Simulation summary

When a neutral N-site vacancy (VN) (site 4 of 4) in trigonal chromium molybdenum nitride (CrMoN<sub>2</sub>) in P3m1, no. 156 (vs. pure elements, 32 atoms/cell) is calculated with DFT (PBEsol), the E<sub>f</sub> is 1.51 eV.
When a Vac(Se)^{×} center in ordered InTe0.25Se0.25S0.5 in P3m1 (vs. pure elements, 32 atoms/cell) is calculated with PBE+D3(BJ), the E<sub>f</sub> is 2.31 eV.
When a neutral Ge-site vacancy (VGe) in L12 Fe<sub>3</sub>Ge (Fe-rich limit, 32-atom supercell) is calculated with DFT (PBEsol), the E<sub>f</sub> is 2.10 eV.
When a neutral C interstitial in Nb3Sb in P42/mmc (under -2.4% of biaxial strain in the (001) plane, 32-atom cell, Nb-rich) is calculated with DFT-LDA, the E<sub>f</sub> is 2.48 eV.
We ran DFT (PBEsol) on neutral antisite La on the Pd sublattice (LaPd) (6-fold site) in hexagonal intermetallic LaPd<sub>5</sub> in P6/mmm, no. 191 (La-rich limit, 36-atom supercell) and found that its E<sub>f</sub> is -1.30 eV.
When neutral antisite Si on the Sn sublattice (SiSn) in trigonal tin silicide (SnSi<sub>3</sub>) in P-3m1, no. 164 (Sn-rich limit, 32-atom supercell) is calculated with DFT (PBEsol), the E<sub>f</sub> is -0.57 eV.
When a neutral As vacancy (next to 4 Ga) in Ga3Al2P2As3 in Cm (30-atom cell, from the pure elements) is calculated with DFT (PBEsol), the E<sub>f</sub> is 3.14 eV.
When neutral Cu in an interstitial position (Cu<sub>i</sub>) in triclinic sodium tin oxide (Na<sub>4</sub>SnO<sub>4</sub>) in P-1, no. 2 (vs. pure elements, 36 atoms/cell) is calculated with r2SCAN meta-GGA (remark: doubtful: it includes the strain energy of another functional's geometry), the E<sub>f</sub> is 2.71 eV.
We ran PET-OMat-S (machine-learned potential) on a neutral Se-site vacancy (VSe) (site 4 of 4) in trigonal WMoS<sub>2</sub>Se<sub>2</sub> in P3m1, no. 156 (vs. pure elements, 36 atoms/cell) (remark: doubtful: it includes the strain energy of another functional's geometry) and found that its E<sub>f</sub> is 2.39 eV.
We ran DFT (PBE) on a neutral Mn vacancy in MnNi2In in Fm-3m (32-atom cell, from the pure elements) and found that its E<sub>f</sub> is 1.45 eV.
When neutral H in an interstitial position (H<sub>i</sub>) in cuprite Cu<sub>2</sub>O (O-rich limit, 24-atom supercell) is calculated with DFT (PBEsol), the E<sub>f</sub> is 1.13 eV.
We ran DFT (PBE) on a neutral O interstitial in WC-type NbN in P-6m2 (36-atom cell, Nb-rich) and found that its E<sub>f</sub> is 0.51 eV.
When a neutral As-site vacancy (VAs) in tetragonal aluminum arsenide (AlAs) in I-4m2, no. 119 ((001) biaxial strain ε = +1.5%, 32-atom cell, As-rich limit) is calculated with PET-OMat-S (machine-learned potential), the E<sub>f</sub> is 3.81 eV.
When a neutral N vacancy in HfN in P63/mmc (under +1% of biaxial strain in the (0001) plane, 36-atom cell, Hf-rich) is calculated with DFT (PBEsol), the E<sub>f</sub> is -0.19 eV.
When a neutral Cl vacancy in Cs2AgInCl6 double perovskite in Fm-3m (30-atom cell, from the pure elements) is calculated with DFT (PBE) (remark: doubtful: it includes the strain energy of another functional's geometry), the E<sub>f</sub> is 2.28 eV.
When a neutral Si-site vacancy (VSi) (site 1 of 7) in triclinic tin silicide (Sn<sub>5</sub>Si<sub>7</sub>) in P1, no. 1 (Sn-rich limit, 24-atom supercell) is calculated with revPBE (remark: doubtful: it includes the strain energy of another functional's geometry), the E<sub>f</sub> is 0.14 eV.
When neutral antisite Cu on the Al sublattice (CuAl) (next to 8 Al and 4 Cu) in orthorhombic intermetallic Al<sub>2</sub>Cu in Pmmm, no. 47 (Al-rich limit, 36-atom supercell) is calculated with PET-OMat-S (machine-learned potential), the E<sub>f</sub> is -0.10 eV.
When a neutral Zr-site vacancy (VZr) in m-ZrO<sub>2</sub> (Zr-rich limit, 24-atom supercell) is calculated with DFT (PBEsol), the E<sub>f</sub> is 16.70 eV.
We ran r2SCAN meta-GGA on neutral antisite Sn on the Ge sublattice (SnGe) (site 2 of 3) in tetragonal tin germanide (SnGe<sub>7</sub>) in I-42m, no. 121 (Sn-rich limit, 32-atom supercell) (remark: doubtful: it includes the strain energy of another functional's geometry) and found that its E<sub>f</sub> is 0.11 eV.
When the neutral Hf self-interstitial (Hf<sub>i</sub>) in tetragonal hafnium germanide (Hf<sub>3</sub>Ge<sub>2</sub>) in P4/mbm, no. 127 (Ge-rich limit, 40-atom supercell) is calculated with PET-OMAD-S (machine-learned potential), the E<sub>f</sub> is 6.19 eV.
When a neutral K-site vacancy (VK) (site 2 of 2) in orthorhombic K<sub>4</sub>Li<sub>2</sub>AsP in Amm2, no. 38 ((001) biaxial strain ε = -3% (indexed on the ordered crystal's axes), 32 atoms per cell, elemental reference states) is calculated with PET-OMat-S (machine-learned potential), the E<sub>f</sub> is 0.73 eV.
When a neutral Ni-site vacancy (VNi) in B20 NiSi (Ni-rich limit, 32-atom supercell) is calculated with PET-OMat-S (machine-learned potential), the E<sub>f</sub> is 1.11 eV.
We ran DFT (PBEsol) on neutral antisite In on the Al sublattice (InAl) in rhombohedral indium aluminum oxide (InAlO<sub>3</sub>) in R32, no. 155 (vs. pure elements, 40 atoms/cell) (remark: doubtful: it includes the strain energy of another functional's geometry) and found that its E<sub>f</sub> is 3.28 eV.
We ran DFT (PBEsol) on a neutral Hg-site vacancy (VHg) in rhombohedral lead mercury sulfide (PbHgS<sub>2</sub>) in R3m, no. 160 (vs. pure elements, 28 atoms/cell) and found that its E<sub>f</sub> is 2.01 eV.